PBEsol gives MoNbP3Ta (010) (No. 8) (film thickness 8.2 Å) a work function of 4.28 eV.
HSE06 gives MoSiV (No. 189) a density of states within about 0.2 eV of the Fermi level of 0.262 states/eV per atom.
r2SCAN predicts that InN3ScY (No. 129) has a formation energy of -1.31 eV per atom.
PBEsol gives Ba2CoN2 (001) (No. 139) (film thickness 6.3 Å) a net magnetic moment of 0.20 μB per atom.